Formula; Space group; Functional; Density of states within about 0.2 eV of the Fermi level [states/eV per atom]
Ta2TiC3; P-3m1; rev-vdW-DF2; 0.312